optB88-vdW gives Ti3NbPd2 (P4/mmm) a density of states within about 0.4 eV of the Fermi level of 1.302 states/eV per atom.
N12 gives BeS (P-3m1) (-1% (0001) biaxial strain) a computed band gap of 3.9 eV. Experimentally, unstrained BeS (F-43m) has a band gap of 5.5 eV.
r2SCAN+D3(BJ) predicts that Lu4SiGe3O14 (R-3m) has a formation energy of -3.0 eV/atom.
hybrid DFT (HSE06) gives Cd2Mg4S5Se (R3m) a volume of 24 Å³/atom.
mBEEF gives Sn3S5Te (P31m) (remark: doubtful: it includes the strain energy of another functional's geometry) a formation energy of -0.3 eV/atom.
DFT-PBEsol gives ScInN2 (P4/nmm) (-1.5% (001) biaxial strain) an energy relative to the unstrained cell of 6.455 meV/atom and a mean in-plane stress, positive in tension of -5.818 GPa.
MACE-MPA-0 (machine-learned potential) predicts that Ba3Sc2Cu2O5S2 (I4/mmm) (uniaxial [001] strain of -1.5%) has a volume of 17 Å³/atom.
mTASK gives B4PAsSb2 (Pmm2) (at 4 GPa) a computed band gap of 0.3 eV.
DFT-PBEsol gives Rb6OPo2 (P-3m1) an electron effective mass of 0.19 m_e.
r2SCAN+rVV10 predicts that Sn2Se3Te (P-6m2) has a computed band gap of 0.0 eV.
SevenNet-0+D3(BJ) (machine-learned potential) predicts that HgIn4As4S (R3m) has a bulk modulus of 51 GPa.
rVV10 predicts that MnGa2O4 (P-3m1) (remark: not the ground state) has a density of states within about 0.2 eV of the Fermi level of 0.282 states/eV per atom, a spin polarisation near the Fermi level of 80.18 % and a largest spin moment on one atom of 4.099 μB. Experimentally, MnGa2O4 (spinel, Fd-3m) has an ordered moment of 3.6 μB (for Mn, Mn2+ on tetrahedral A sites, neutron diffraction).
DFT-PBEsol predicts that Rb4I3BrF4 (Amm2) has a static dielectric constant of 9.
DFT-PBEsol gives Zr4GeSn3 (P-43m) a density of states within about 0.2 eV of the Fermi level of 0.540 states/eV per atom.
DFT (LDA) predicts that Al3As2Sb (Imm2) has an electron effective mass of 0.33 m_e.
DFT (r2SCAN) gives YAg2Si2 (I4/mmm) a resistivity from phonons at 300 K (in the basal plane) of 11.50 μΩ cm, a resistivity from phonons at 300 K (along c) of 12.26 μΩ cm, an electron-phonon coupling constant λ of 0.205 and an electrons' mean free path at 300 K of 19.38 nm.
DFT-PBEsol predicts that Mg2Sc6CO (Fm-3m) (remark: without LO-TO splitting) has a highest zone-center phonon of 475 cm-1.
hybrid DFT (HSE06) predicts that Cs2SeF2Cl4 (I4/mmm) (uniaxial [110] strain of +2.25%) (remark: without LO-TO splitting) has a highest zone-center phonon of 475 cm-1.
DFT-PBEsol predicts that Sc2AuZn (P4/mmm) has a lowest optical phonon at the zone centre (negative if imaginary) of 17.88 cm⁻¹.
N12-SX predicts that TiV2Cr (P4/mmm) has a density of states within about 0.2 eV of the Fermi level of 0.924 states/eV per atom and a mean Fermi velocity of 4.585 10⁵ m/s.
PBEsol+D3(BJ) gives Cd4ZnTe5 (R3m) a volume of 32 Å³/atom.
RS-DDH predicts that Al4P3As (R3m) (-1% (0001) biaxial strain) has a computed smallest direct gap of 3.031 eV.
PET-OMat-S (machine-learned potential) predicts that CsRbLi2Br2Cl2 (Amm2) (remark: doubtful: the cell and its end members may not have kept one structure) has an energy of mixing from CsRbLi2Br4 and CsRbLi2Cl4 in the Amm2 structure of 17.84 meV/atom.
hybrid DFT (HSE06) predicts that KBaBi (F-43m) has a computed band gap of 1.2 eV.